{"compound": "Ca2RuNiGe2", "space_group": "P-4m2", "system": "Fe substituting for Ru, 1 in 4", "method": "DFT (PBEsol)", "DOS within ~0.4 eV of E_F [states/eV per atom]": 0.656, "spin polarisation in the vicinity of the Fermi level [%]": 3.52, "net μ_spin per cell [μB]": 1.33, "maximum atom-resolved spin moment [μB]": 1.393}